First-principles data

DFT (PBEsol) run on cubic PdBe5 (F-43m, #216), r2SCAN structure finished: product of bulk resistivity and electron mean free path, ρ₀λ, for constant mean free path = 26.0 ×10⁻¹⁶ Ω m²
RPBE//r2SCAN+rVV10 run on α-cristobalite SiO2(101) with 4.9 single Si-OH groups per nm², etch step (*O)3Si(OH) + HF(g) + HF(g) → (*O)3SiF + HF(g) + H2O(g) (HF replacing OH, with a second HF as the proton's relay), 1.63 nm² cell (remark: r2SCAN+rVV10 missed its lab check on barriers) finished: reaction barrier with respect to the adsorbed reactant = 1.09 eV, transition-state energy relative to the separated reactants = 0.41 eV, reverse activation barrier relative to the adsorbed products = 1.56 eV, overall activation energy with desorption included, taken as the largest climb from any state to a later one = 1.09 eV
LAK on r2SCAN geometries run on InGaZnO4 in the amorphous phase, Ga atom (bonded to 5 O; to 6 O without the defect; 2.75 Å from the defect) at interstitial H (charge -1; as a hydroxyl; nearest metals Ga at 2.2 Å, Zn at 2.3 Å, Ga at 2.7 Å, Ga at 2.7 Å and In at 3.0 Å) (remark: such values missed their lab check; a learned potential made the glass; metals trap two of the electrons, and in HSE06 such forms are almost never as stable as charge +1) finished: ⁷¹Ga quadrupolar coupling constant C_Q = 15.4 MHz
optB88-vdW//rev-vdW-DF2 run on acac* → CH3C(O)CHC(CH2)O* + H* reaction on aluminum/cobalt-terminated CoAl(110), acac: acetylacetonate (remark: the same calculation in rev-vdW-DF2 missed its lab check) finished: activation energy from the adsorbed reactant = 0.61 eV
RPBE + transition-state theory with a kT/h prefactor run on Si dangling bond (backed by two Si and one O) near the interface of SiO2 on Si(001) (model 3), 0.7 Å into the Si from interface 2, total charge 0, reaction: Si• + H2 → Si-H + H (remark: one path at one site in one model; the released atom ends up bonded, not free; the same calculation in HSE06 missed its lab check) finished: log10(kf/s⁻¹) with zero-point energy correction at 125 °C = 10.0, log10(kf/s⁻¹) with zero-point energy correction at 400 °C = 11.4
r2SCAN ΔSCF on r2SCAN+rVV10 geometries run on aminated (001) surface of monoclinic HfO2 with 3.8 bridging NH2 and 3.8 bridging OH groups per nm², surface Hf atom (bonded to 6 O; 1.7 Å below the adsorbate-free surface's top heavy atom) beside reacted SiMe3Cl (split into C3H9Si (on N) and Cl (on Hf)), coverage 0.95 per nm² (remark: its lab check passed, but had no case like this; the surface is metastable, as it has a lower form; its calibration, in a metal, may not carry over; other products may be lower; less sure for a transition metal in a compound) finished: Hf 4f7/2 BE (vs. E_vac of the adsorbate-free surface, one-point calibration to experiment) = 20.85 eV
r2SCAN meta-GGA run on In-Ga-Zn oxide (amorphous, 2:1:2 metal atomic ratio), O atom (bonded to 2 In and 2 Zn; 3.47 Å from the defect) at an O vacancy holding two H (charge 0; as two H on metals; the missing O was bonded to 3 In and 1 Ga; nearest metals Ga at 1.9 Å, In at 2.3 Å, In at 2.6 Å, In at 2.6 Å and Ga at 3.3 Å) (remark: such values missed their lab check; a learned potential made the glass) finished: ¹⁷O quadrupolar coupling constant C_Q = -2.31 MHz, EFG asymmetry parameter η = 0.63
r2SCAN meta-GGA run on t-HfO2:Al (P42/nmc) with 12.5% Al on the cation sublattice and 3.12% charge-compensating V_O on the O sublattice, clamped to the polar phase's (111) plane at +2% biaxial strain, in its own lowest orientation, one quasi-random Hf28Al4O62 cell (remark: not checked against measurements; the tetragonal cell is distorted, and is tetragonal only on average) finished: min(apc, bpc, cpc) = 5.066 Å, intermediate pseudo-cubic cell parameter = 5.068 Å, maximum pseudocubic lattice parameter = 5.254 Å
HSE06 hybrid DFT run on beta-Si3N4 (P63/m), vacancy of Si next to interstitial O, charge -3, spin 1/2, about Cs symmetry, nucleus: Si with 4 N at 1.72 to 1.74 Å, 4.1 Å from the atom with the most spin, mean of 2 alike finished: spin density integrated over the atom's Voronoi cell = 0.001 electrons
r2SCAN+rVV10 run on t-ZrO2:Y (P42/nmc) with 6.25% Y on the cation sublattice and 1.56% charge-compensating V_O on the O sublattice, clamped to the polar phase's (111) plane at -1% biaxial strain, in its own lowest orientation, one quasi-random Zr30Y2O63 cell (remark: this method missed its lab check) finished: average low-frequency dielectric constant at constant strain = 41.9, static permittivity normal to the film at fixed strain, with its fourfold axis at about 55° to the film's normal = 49.6, lowest principal static dielectric constant at constant strain = 20.8, intermediate principal low-frequency dielectric constant at constant strain, ionic plus electronic = 41.1, greatest principal value of the static relative permittivity tensor at zero strain change = 63.7
r2SCAN meta-GGA run on In-Ga-Zn oxide (amorphous, 3:1:1 metal atomic ratio), O atom (bonded to 2 In and 2 Ga at 2.01 to 2.19 Å), defect-free, quenched sample 1 (remark: such values missed their lab check; a learned potential made the glass) finished: ¹⁷O quadrupolar coupling constant C_Q = -0.78 MHz, EFG asymmetry parameter η = 0.46
LAK on r2SCAN geometries run on In-Ga-Zn oxide (amorphous, 2:2:1 metal atomic ratio), H atom (neighbours In at 1.76 Å (which has 4 O), In at 2.02 Å (6 O); nearest O at 2.27 and 2.48 Å) at interstitial H (charge -1; as H on metal; nearest metals In at 1.8 Å, In at 2.0 Å, Ga at 2.8 Å, In at 3.1 Å and Zn at 3.2 Å) (remark: such values missed their lab check, which had only other elements; a learned potential made the glass; usually not the lowest form at this charge) finished: ²H quadrupole coupling constant C_Q = 0.084 MHz, EFG asymmetry parameter η = 0.06
CCSD(T)//ωB97X-D3(BJ) run on dissociative ionization of gaseous TiH2Cl into TiH2 + Cl⁺ + 2 e⁻ by electron impact (remark: not checked against measurements) finished: thermochemical reaction threshold ΔE(0 K) = 17.74 eV
DFT (PBEsol) run on isolated Rh adatom on the clean p(2×2) buckled-dimer Ge(100) surface, including any reaction with the surface (remark: the same calculation in r2SCAN+rVV10 missed its lab check; an atom lies within the surface; it reacts with the surface, and a lower structure may well be missing) finished: E_bind vs. free atom (> 0 if bound) = 5.83 eV
RPBE run on theta-TaN (P-6m2), B migration by the interstitial mechanism, path: the lowest for long-range travel within one plane (remark: a rival form or path lies close; not checked against measurements) finished: lowest principal component of the activation elastic dipole tensor, transition state minus the orientation average of the ground state (positive if the crystal expands) = -20.9 eV, second-largest eigenvalue of the migration dipole tensor P_sad − ⟨Pgs⟩, ground state averaged over its orientations, positive sign for dilation = -2.8 eV, maximum eigenvalue of the elastic dipole difference P_saddle − ⟨Pgs⟩, with ⟨ ⟩ the average over orientations (positive = expansive) = 6.5 eV
HSE06 on r2SCAN+rVV10 geometries run on tetragonal (P42/nmc) Hf0.5Zr0.5O2, clamped to the polar phase's (001) plane at -1% biaxial strain, in its own lowest orientation, one quasi-random Hf16Zr16O64 cell (remark: not checked against measurements) finished: theoretical band gap = 5.96 eV